First-principles data

Formula	Symmetry	Method	Bulk modulus B [GPa]
Al₅As₄P	I4̄	PET-OMAD-S (machine-learned potential)	70
ScOF	R-3m	DFT-r2SCAN	166